AlFrO8S2 [No. 147] / r2SCAN / mean Bader charge (Fr): 0.95 e / mean Bader charge (Al): 2.64 e / mean Bader charge (S): 4.14 e / mean Bader charge (O): -1.48 e
Zr12ZnAl3 [P4/mmm] / r2SCAN / mean Bader charge (Zr): 0.43 e / mean Bader charge (Zn): -1.37 e / mean Bader charge (Al): -1.27 e
Ag2Ca2Sn3 [No. 63] / r2SCAN / mean Bader charge (Ca): 1.40 e / mean Bader charge (Ag): -0.44 e / mean Bader charge (Sn): -0.64 e
ordered CaIn0.8Ga0.2 [No. 123] / r2SCAN / mean Bader charge (Ca): 1.31 e / mean Bader charge (In): -1.29 e / mean Bader charge (Ga): -1.38 e
Ni3Rh2Y [No. 65] / r2SCAN / mean Bader charge (Y): 1.81 e / mean Bader charge (Ni): -0.19 e / mean Bader charge (Rh): -0.62 e
Pd3AuSb [C2/c] / r2SCAN / mean Bader charge (Pd): -0.13 e / mean Bader charge (Au): -0.21 e / mean Bader charge (Sb): 0.61 e
Ca6O5F [C2/m] / r2SCAN / mean Bader charge (Ca): 1.45 e / mean Bader charge (O): -1.56 e / mean Bader charge (F): -0.90 e
Co4PtSc5 [No. 123] / r2SCAN / mean Bader charge (Sc): 1.47 e / mean Bader charge (Co): -1.42 e / mean Bader charge (Pt): -1.67 e
La5Se6Y [No. 12] / r2SCAN+rVV10 / mean Bader charge (La): 1.51 e / mean Bader charge (Y): 1.77 e / mean Bader charge (Se): -1.56 e
CrI2 [C2/m] / r2SCAN+U+rVV10 / mean Bader charge (Cr): 1.11 e / mean Bader charge (I): -0.55 e
CsMnO4 [Pnma] / r2SCAN / mean Bader charge (Cs): 0.94 e / mean Bader charge (Mn): 2.07 e / mean Bader charge (O): -0.75 e
Pt5Zn [No. 65] / r2SCAN / mean Bader charge (Pt): -0.16 e / mean Bader charge (Zn): 0.82 e
Cl6MgMn [No. 5] / r2SCAN+U+rVV10 / mean Bader charge (Mg): 1.73 e / mean Bader charge (Mn): 1.66 e / mean Bader charge (Cl): -0.57 e
CuNbTe2 [P21/m] / r2SCAN / mean Bader charge (Cu): 0.14 e / mean Bader charge (Nb): 1.05 e / mean Bader charge (Te): -0.59 e
Na3NiSiO4(CO3) [P21/m] / r2SCAN+U / mean Bader charge (Na): 0.89 e / mean Bader charge (Ni): 1.50 e / mean Bader charge (Si): 3.30 e / mean Bader charge (C): 2.35 e / mean Bader charge (O): -1.40 e
Ag2Sc3 [No. 139] / r2SCAN / mean Bader charge (Sc): 1.21 e / mean Bader charge (Ag): -1.69 e